DFT results

With r2SCAN with independent particles and G0W0's gap, where absorption reaches 1 per μm, we obtain for MgZnO2 in I41/amd (gap: G0W0, wavelength: 589, thickness: 500) (remark: by direct transitions alone, 1.18 eV above the indirect gap) an absorption onset (α = 1 μm⁻¹) of 5.63 eV.
With r2SCAN with independent particles and HSE06's gap, where absorption reaches 1 per μm, we obtain for NdZnAsO in R-3m (gap: HSE06, wavelength: 589, thickness: 500) (remark: by direct transitions alone, 0.89 eV above the indirect gap) an absorption onset (α = 1 μm⁻¹) of 2.49 eV.